DFT results

crystal; case; functional; remark; ΔG°(25 °C) [kJ mol⁻¹]
aqueous conversion of [Hf(C2H5NO2)(OH)2(H2O)3]²⁺ (distorted pentagonal bipyramidal, singlet, ligand bound by 2 carboxyl O, protonated at amine N) to [Hf(C2H5NO2)(OH)2(H2O)4]²⁺ (capped trigonal prismatic, singlet, ligand bound by 1 carboxyl O, protonated at amine N); "balanced by liquid water; ligand, in any protonation state: glycinate"; PBE0-D3(BJ)/SMD//B3LYP-D4 with no outer waters; not checked against measurements; 12.1